Simulation summary

Compound	System	Theory	Remark	Result
gas-phase reaction CH2ICHO → CH2CHO + I	-	ωB97M-V//PBE0-D3(BJ)	-	298 K enthalpy of reaction 185.4 kJ mol⁻¹
gas-phase reaction TiCp2Me2 + NH3 → TiCp2Me(NH2) + CH4	-	ωB97M-V//PBE0-D3(BJ)	not checked against measurements	molar enthalpy of reaction, Δ_rH_m, at 298 K -92.5 kJ mol⁻¹; reaction Gibbs free energy at 298 K and 1 bar -87 kJ mol⁻¹; reaction Gibbs free energy at 500 K and 1 bar -83 kJ mol⁻¹; reaction Gibbs free energy at 700 K and 1 bar -79 kJ mol⁻¹
ligand-exchange pathway from ScBr3 + AlCl3 to ScBr2Cl + AlBrCl2 in the gas phase	-	PW6B95-D3(BJ)//ωB97X-D3(BJ)	not checked against measurements	H(products) − H(reactants) at 298 K 2.1 kJ mol⁻¹
ligand-exchange pathway from Co(CH2CHCH2)(CO)3 + AlCl3 to CoCl(CO)3 + Al(CH2CHCH2)Cl2 in the gas phase	-	r²SCAN-D4//ωB97X-D3(BJ)	not checked against measurements	H(products) − H(reactants) at 298 K 128.7 kJ mol⁻¹
gas-phase reaction SeH2 → Se + H2	-	CCSD(T)//PBE0-D3(BJ)	not checked against measurements	molar enthalpy of reaction, Δ_rH_m, at 298 K 203.8 kJ mol⁻¹
gas-phase reaction Si(CH3)3(OCH3) + cyclo[CH2SiH2CH2SiH2] → Si(CH3)3(CH2SiH2CH2SiH2OCH3)	second reactant: a molecular model of a carbosilane ring of two Si; surface modeled: a low-k organosilicate	r²SCAN-D4//ωB97X-D3(BJ)	not checked against measurements	H(products) − H(reactants) at 298 K -83.6 kJ mol⁻¹
gas-phase reaction Ir(MeCp)(cod) → IrH(cod) + cyclo[C(CH2)CHCHCHCH]	cod: 1,5-cyclooctadiene	ωB97M(2)//PBE0-D3(BJ)	not checked against measurements	298 K enthalpy of reaction 393.4 kJ mol⁻¹
the gas-phase reaction Al(CH3CH(CH2)CH3)Br2 → Al(CH3CHCH2)Br2 + CH3	-	ωB97M-V//PBE0-D3(BJ) in PySCF	not checked against measurements	298 K enthalpy of reaction 331.2 kJ mol⁻¹
the gas-phase reaction Cd(NMe2)2 → CdH(NMe2) + MeN=CH2	-	PBE0-D3(BJ)	not checked against measurements	molar enthalpy of reaction, Δ_rH_m, at 298 K 68.9 kJ mol⁻¹; ΔS_rxn at 298 K and 1 bar 163 J/(mol K)
ligand-exchange pathway from Ga(CH3)3 + TiCl4 to Ga(CH3)2Cl + Ti(CH3)Cl3 in the gas phase	-	ωB97M-V//ωB97X-D3(BJ)	not checked against measurements	H(products) − H(reactants) at 298 K -3.5 kJ mol⁻¹; ΔrG(100 °C, 1 bar) -9.7 kJ mol⁻¹; ΔrG(200 °C, 1 bar) -11.9 kJ mol⁻¹; ΔrG(300 °C, 1 bar) -14.1 kJ mol⁻¹; ΔrG(400 °C, 1 bar) -16.5 kJ mol⁻¹
the gas-phase ligand exchange Cu(Me-amd) + Al(CH3)3 → Cu(CH3) + Al(Me-amd)(CH3)2	Me-amd: N,N'-dimethylacetamidinate	PBE0-D3(BJ)//ωB97X-D3(BJ)	not checked against measurements	H(products) − H(reactants) at 298 K -128.3 kJ mol⁻¹
gas-phase reaction AlI3 → AlI2 + I	-	r²SCAN-D4//PBE0-D3(BJ)	not checked against measurements	298 K enthalpy of reaction 309.1 kJ mol⁻¹
gas-phase ligand exchange Mo(CH2CHCH2)Cp(CO)2 + Al(CH3)3 → Mo(CH2CHCH2)(CH3)(CO)2 + Al(CH3)2Cp	-	PW6B95-D3(BJ)//ωB97X-D3(BJ)	not checked against measurements	H(products) − H(reactants) at 298 K 210.9 kJ mol⁻¹
gas-phase reaction TaCl5 → TaCl4 + Cl	-	r²SCAN+rVV10//PBE0-D3(BJ)	-	298 K enthalpy of reaction 366.2 kJ mol⁻¹
gas-phase reaction Al(N(CH3)2)2(MeCp) → Al(N(CH3)2)(CH3N)(MeCp) + CH3	-	PBE0-D3(BJ)	not checked against measurements	298 K enthalpy of reaction 335.2 kJ mol⁻¹; ΔS_rxn (298 K, 1 bar) 180 J/(mol K)
MoO2I2 + NH3 → Mo(NH2O)(OH)I2 (addition, gas phase)	-	CCSD(T)//ωB97X-D3(BJ)	not checked against measurements	H(products) − H(reactants) at 298 K 217.1 kJ mol⁻¹
gas-phase reaction Al(CH3)2Cp → AlCp + C2H6	-	r²SCAN+rVV10//PBE0-D3(BJ)	not checked against measurements	298 K enthalpy of reaction 67.6 kJ mol⁻¹
gas-phase reaction RuOF4 → RuOF3 + F	-	PBE0-D3(BJ)	not checked against measurements	298 K enthalpy of reaction 279.0 kJ mol⁻¹; ΔS_rxn (298 K, 1 bar) 171 J/(mol K)
gas-phase reaction of AlCl3 with CH3CH(CH3)OH to form Al(CH3CH(CH3)O)Cl2 by proton transfer and HCl elimination	-	r²SCAN-D4//ωB97X-D3(BJ)	-	H(products) − H(reactants) at 298 K 12.6 kJ mol⁻¹
gas-phase reaction Ir(acac)(cod) → Ir(CH3)(cod) + CH3C(O)CHCO	acac: acetylacetonate, cod: 1,5-cyclooctadiene	rev-vdW-DF2//PBE0-D3(BJ)	not checked against measurements	298 K enthalpy of reaction 296.4 kJ mol⁻¹
gas-phase reaction NbF5 + NH3 → NbF4(NH2) + HF	-	ωB97M-V//PBE0-D3(BJ)	not checked against measurements	molar enthalpy of reaction, Δ_rH_m, at 298 K 55.0 kJ mol⁻¹; reaction Gibbs free energy at 298 K and 1 bar 55 kJ mol⁻¹; reaction Gibbs free energy at 500 K and 1 bar 54 kJ mol⁻¹; reaction Gibbs free energy at 700 K and 1 bar 52 kJ mol⁻¹
gas-phase oxidative addition Ru(cymene) + H2O → RuH(cymene)(OH)	cymene: p-cymene	PW6B95-D3(BJ)//ωB97X-D3(BJ) (ωB97X-V for some structures)	the same calculation in ωB97M-V missed its lab check on transition metals' reaction enthalpies	H(products) − H(reactants) at 298 K -157.8 kJ mol⁻¹
the gas-phase reaction cyclo[CH2CHCHCH2CHCHCHCH] → cyclo[CHCHCHCHCHCHCHCH] + H2	-	rev-vdW-DF2//PBE0-D3(BJ)	not checked against measurements	298 K enthalpy of reaction 80.2 kJ mol⁻¹
the gas-phase reaction CH3CHCHCCH → CH2CHCHCCH + H	-	ωB97M(2)//PBE0-D3(BJ)	-	298 K enthalpy of reaction 352.5 kJ mol⁻¹